DFT results

Q: What does r²SCAN give for PtPdTl (C2/m)?
A: The E_f is -0.14 eV per atom.

Task: estimate the r²SCAN result for Cd4SnSSe4 (R3m) (on the lattice of Pb4SnSSe4).
Answer: lowest optical phonon frequency at Γ (imaginary shown as negative) -31.09 cm^-1

Task: estimate the PBEsol result for HfZr2TiN4 (Cmmm, #65) (remark: without LO-TO splitting).
Answer: highest optical phonon frequency at Γ 577 cm^-1

Q: What does N12 give for SrBiO3 (R3, #146)?
A: The mean clamped-ion dielectric constant is 4.827, the long-wavelength refractive index n∞ averaged over polarisation directions is 2.197 and the birefringence (ne − no) is 0.013.

Q: What does HSE06 give for GaBi (Fm-3m, #225) (remark: without LO-TO splitting)?
A: The highest optical phonon frequency at Γ is 108 cm^-1.

Task: estimate the HISS result for Co2HfSi2 (I4/mmm, #139) (sheared by +2.4% between the [100] and [001] axes).
Answer: mean density of states in a window of roughly ±0.2 eV centred on EF 0.258 states/eV per atom, strain energy 3.431 meV atom⁻¹ and σ_shear 3.586 GPa

Q: What does PBEsol give for La2Ni2Zn (C2/m, #12)?
A: The mean atomic volume is 19.5 Å³/atom.

Task: estimate the HSE06 result for YSc4GaN6 (Pmmm, #47).
Answer: mean atomic volume 11.6 Å³/atom